rock-salt GaN doped with 41.7 at.% Sc (cation basis), stress-free, one quasi-random Ga28Sc20N48 cell; HSE06 on r²SCAN+rVV10 geometries (remark: not checked against measurements); highest filled level relative to the wurtzite phase's (aligned at the anions): 0.73 eV; lowest empty level relative to the wurtzite phase's (aligned at the anions): -0.36 eV
zinc blende Al0.67Sc0.33N doped with 16.7% Lu on the cation sites, stress-free, one quasi-random Al24Sc16Lu8N48 cell; HSE06 on r²SCAN+rVV10 geometries (remark: not checked against measurements); highest filled level relative to the wurtzite phase's (aligned at the anions): -0.18 eV; lowest empty level relative to the wurtzite phase's (aligned at the anions): -0.61 eV
rock-salt GaN doped with 50 at.% Sc (cation basis), stress-free, one quasi-random Ga24Sc24N48 cell; HSE06 on r²SCAN+rVV10 geometries (remark: not checked against measurements); highest filled level relative to the wurtzite phase's (aligned at the anions): 0.78 eV; lowest empty level relative to the wurtzite phase's (aligned at the anions): -0.68 eV
layered hexagonal (held flat) Ga0.75Sc0.25N with B on 12.5% of the cation sites, stress-free, one quasi-random Ga30Sc12B6N48 cell; HSE06 on r²SCAN+rVV10 geometries (remark: not checked against measurements); highest filled level relative to the wurtzite phase's (aligned at the anions): -0.01 eV; lowest empty level relative to the wurtzite phase's (aligned at the anions): -0.26 eV